DFT results

Al7BN8 (Cm), interstitial As, an ordered alloy by r2SCAN with HSE06 band edges (remark: a lower state may be missing; a charge may not be stable; a further charge may be stable; the carriers may be the host's own) => q_min (lowest stable charge state) -3 e
bare W(110) slab, reaction Ta(NtBu)(NMe2)3 → C10H26N4Ta* + H* (by C-H scission; Ta(NtBu)(NMe2)3 = (tert-butylimido)tris(dimethylamido)tantalum) at a full inhibitor layer of (dimethylamino)trimethylsilane (bound by SiMe3(NMe2) → SiC5H14N* + ½ H2; 2.0 per nm²), at a gas pressure of 10 Pa, in a 1.48 nm² simulation cell by transition-state theory on rev-vdW-DF2//r2SCAN+rVV10 (remark: not checked against measurements; assumes that the H is carried off; the inhibitors move aside, over an unknown barrier; with estimated vibrations) => log₁₀ of the net reaction rate per surface site (s⁻¹) at 150 °C, side reactions ignored -15.8, log₁₀ of the net reaction rate per surface site (s⁻¹) at 250 °C, side reactions ignored -14.1, log₁₀ of the net reaction rate per surface site (s⁻¹) at 350 °C, side reactions ignored -12.9
unmodified ruthenium (0001), ordered monolayer of the alkyne C14H26 (R-C≡CH → RCC* + ½ H2, R = dodecyl), packing density 5.29 molecules/nm², 1 per supercell by rev-vdW-DF2 (remark: not checked against measurements) => SAM formation energy per molecule vs the unfunctionalized surface and gas-phase precursor (negative if exothermic) -3.37 eV, areal reaction energy ΔE/A (uncoated surface and gas as reference, ΔE < 0 favorable) -17.8 eV/nm², substrate workfunction (WF) before SAM deposition 5.35 eV
gaseous ReI4⁺, triplet, cation of: rhenium tetraiodide by B2GP-PLYP-D3(BJ)//ωB97X-D3(BJ) (remark: the singlet is spin-contaminated, so the true gap is probably about twice this) => E_el(S = 0) − E_el(S = 1) 0.18 eV
unpassivated Al(111) surface, reaction MoCl4* → MoCl3* + Cl* (further dissociation; following MoCl5 → MoCl4* + Cl*; the grafted Mo is bonded to four Al of the surface), slab model with a 1.10 nm² lateral cell by r2SCAN+rVV10 (remark: other bonds change too; the saddle covers only part of the step; the saddle may be that of another motion) => ZPE correction to the barrier -0.01 eV
rutile TiO2 with 1 Ti replaced by Dy and 1 O by F in a supercell of 8 formula units, lowest-energy configuration found, relaxed to zero stress, space group Cm, parent rutile axes with a ≤ b by PBEsol (remark: not checked against measurements; undoped rutile TiO2 comes out much too soft; includes local shifts around the defects) => average a-axis polar displacement of titanium atoms 0.058 Å, b component of the average Ti polar displacement 0.058 Å, avg. Ti polar shift ∥ c 0.004 Å, ionic polarization calculated from formal charges 14.9 μC cm⁻²
otherwise clean Si(001)-2×1, strained by −1.5% in its plane, reaction SiH2* → SiH* + H* (decomposition of an adsorbed fragment; the group's H moves to a surface Si atom that is two bonds from its site) bridging the two atoms of one dimer (Si and Si), 2.29 nm² cell by transition-state theory on HSE06-D3(BJ)//r2SCAN+rVV10 (remark: r2SCAN+rVV10 missed its lab check on barriers; the path was followed in a higher electronic state) => log k (base 10, s⁻¹), 400 °C 4.6, log k (base 10, s⁻¹), 600 °C 6.5, log k (base 10, s⁻¹), 800 °C 7.7, log k (base 10, s⁻¹), 1000 °C 8.6
a-In-Ga-O (cation ratio In:Ga = 2:1), O atom (bonded to 3 In at 2.07 to 2.21 Å), defect-free, melt-quenched sample 1 by HSE06 on r2SCAN geometries (remark: such values missed their lab check; a learned potential made the glass) => ¹⁷O NMR quadrupolar coupling parameter C_Q 4.11 MHz
Al2La intermetallic (Fd-3m), La antisite on the Al site by LAK + defect scattering theory (remark: not checked against measurements) => specific residual resistivity (dilute limit) 57.9 μΩ cm per at.%
gas-phase dissociative ionization e⁻ + Ru(allyl)2(CO)2 → Ru(allyl)(CO)2⁺ + allyl + 2 e⁻ by PBE0-D3(BJ)//ωB97X-D3(BJ) (remark: not checked against measurements) => thermodynamic threshold (T = 0 K) 9.59 eV
a-In-Ga-O (cation ratio In:Ga = 1:5), O atom (bonded to 1 In and 2 Ga; to 2 In and 2 Ga without the defect; 2.76 Å from the defect) at interstitial H (charge +1; as a hydroxyl; nearest metals Ga at 2.3 Å, Ga at 2.4 Å, Ga at 2.5 Å, In at 3.1 Å and In at 3.2 Å) by r2SCAN (remark: not checked against measurements; a learned potential made the glass; without the cell's charged background, about 0.2 eV higher per unit of positive charge; with the core hole its sign may differ) => O 1s binding energy shift without final-state effects, relative to the O average in the defect-free film 0.11 eV, initial-state contribution to the O 1s binding energy shift, referenced to the same atom with no defect present 0.08 eV
clean NiAl(110), Mo atom (bonded to 5 Cl, and to Ni of the surface) of intact adsorbed MoCl5, surface concentration Γ = 1.08 nm⁻² by RPBE ΔSCF on r2SCAN+rVV10 geometries (remark: not checked against measurements; may be in another magnetic state; about the mean of a spin-split line; less sure for a transition metal in a compound) => vacuum-referenced Mo 3d5/2 binding-energy shift from Mo bonded to 6 C in gas-phase molybdenum hexacarbonyl (using the adsorbate-free surface's work function) -2.14 eV
reaction CH2CHCH* + O* → CHCHCH* + OH* on the Rh(211) surface by RPBE//rev-vdW-DF2 (remark: not checked against measurements) => energy change of the surface reaction, each species adsorbed on its own -0.23 eV
interstitial O in an amorphous Al2O3 stack with Mo(110) electrodes on both sides and 6.2 extra O per nm², interface #2, 1.1 Å from the electrode's outermost atomic layer, 8.9×10¹³/cm² by LAK (remark: one site in one model; not checked against measurements) => defect formation energy, E_F set by the metal electrode, μ from the total energy of the O2 molecule -4.06 eV
O-terminated TiN(111) with 1 ML O on the sites of the next N layer and H on 1/3 of the O atoms, Mo(CO)6 adsorbed, 0.93 nm² of surface per supercell by optB88-vdW//r2SCAN+rVV10 (remark: not checked against measurements) => energy change on adsorption of the intact molecule (negative if bound) -0.60 eV
single Cu adatom on a pseudomorphic two-layer Co film on Cu(100) by RPBE (remark: not checked against measurements; the added element's arrangement is assumed) => minimum activation energy for surface diffusion by hopping 0.406 eV, activation energy for adatom exchange with a surface atom 0.978 eV
H interstitial near the amorphous Al2O3/amorphous InGa3Zn2O8 interface, 0.6 Å from interface 1 in a-InGa3Zn2O8, bonded to 1 O for q = +1 and to 1 Ga + 1 Zn for q = -1 by HSE06 (remark: one site in one model; the H stays a proton, with its electrons on the stack's own atoms) => total spin magnetization in charge state 0 1 μ_B, nearest-neighbor distance of the H atom, to O, charge state 0 0.966 Å, IAO atomic charge of H for the defect in charge state 0 0.37 e, Hirshfeld spin on the main spin-bearing atom, Ga, q = 0 0.40 μ_B
amorphous In-Ga-Zn-O (In:Ga:Zn = 2:1:1), O atom (bonded to 3 In and 1 Ga; to 2 In, 1 Ga and 1 Zn without the defect; 2.79 Å from the defect) at an O vacancy holding two H (charge 0; as two H on metals; the missing O was bonded to 1 In, 1 Ga and 1 Zn; nearest metals Zn at 1.5 Å, Ga at 2.0 Å, In at 2.2 Å, Ga at 2.8 Å and Zn at 3.7 Å) by LAK on r2SCAN geometries (remark: such values missed their lab check; a learned potential made the glass) => ¹⁷O NMR quadrupolar coupling parameter C_Q 4.77 MHz
Gd-doped, O-deficient anatase TiO2 (2 Gd_Ti + 1 V_O in 8 f.u.), lowest-energy configuration found, zero stress, space group P1 by HSE06 on r2SCAN+rVV10 geometries (remark: not checked against measurements; the anatase cell is probably only metastable; the anatase cell is partly reconstructed; 4f levels left out) => calculated band-gap energy 4.56 eV
a-InGaZnO4 obtained at a quenching rate of 270 K ps⁻¹, O atom (bonded to 3 In and 1 Zn; 2.98 Å from the defect) at interstitial H (charge -1; as a hydroxyl; nearest metals Zn at 2.6 Å, Zn at 2.7 Å, Zn at 2.8 Å, In at 2.9 Å and In at 3.3 Å) by HSE06 on r2SCAN geometries (remark: such values missed their lab check; a learned potential made the glass; metals trap two of the electrons, and in HSE06 such forms are almost never as stable as charge +1; includes a lasting rearrangement of the glass) => ¹⁷O NMR quadrupolar coupling parameter C_Q -1.91 MHz
Co_1 on Pd(100) by transition-state theory on r2SCAN+rVV10 with PBEsol's prefactor (remark: this method missed its lab check on barriers; the slab's magnetism may be an artefact; the prefactor is assumed, and may be tenfold off) => per-path rate constant for adatom exchange with a surface atom at 25 °C 0.83 s⁻¹, per-path rate constant for adatom exchange with a surface atom at 100 °C 300 s⁻¹, per-path rate constant for adatom exchange with a surface atom at 250 °C 240000 s⁻¹, per-path rate constant for adatom exchange with a surface atom at 400 °C 9.9e+06 s⁻¹
surface reaction Hf(HBr)(NH)Br2_ads → Hf(NH)Br2_ads + HBr_ads at the Hf/N-terminated (100) surface of HfN by harmonic transition-state theory on r2SCAN+rVV10//rev-vdW-DF2 (remark: the same calculation in rev-vdW-DF2 missed its lab check on barriers; freeing the products takes more than this barrier; a reactant or product has no intact minimum; further bonds break past the saddle) => log10 of the forward rate constant in s⁻¹ at 200 °C 10.9, log10 of the forward rate constant in s⁻¹ at 300 °C 11.2, log10 of the forward rate constant in s⁻¹ at 400 °C 11.4
wurtzite GaN (P63mc), In on Ga's site next to a vacancy of N, net spin 0 μB at charge +1 and 1 μB at charge 0 by HSE06 + one-dimensional multiphonon theory (remark: other routes probably dominate; such values missed their lab check badly, and real capture can be far faster) => direct multiphonon electron capture cross-section at room temperature, charge state +1 3.2e-17 cm², direct multiphonon electron capture cross-section at 150 K, charge state +1 9.8e-18 cm², direct multiphonon electron capture cross-section at 450 K, charge state +1 4.7e-17 cm², direct multiphonon rate coefficient for electron capture at room temperature into the defect with initial charge q = +1 8.3e-10 cm³/s, E_σ for electron capture near 300 K, initial charge state q = +1 0.03 eV
structurally amorphous Ti36Al54C10, melt-quench model by PBEsol (remark: some light atoms bonded to each other; a learned potential made the glass) => typical distance from each C atom to its closest C neighbor 2.99 Å, characteristic distance from C to its nearest Ti neighbour 2.05 Å, characteristic distance from C to its nearest Al neighbour 2.05 Å, typical distance from each Ti atom to its closest Ti neighbor 2.82 Å, characteristic distance from Ti to its nearest Al neighbour 2.67 Å, typical distance from each Al atom to its closest Al neighbor 2.62 Å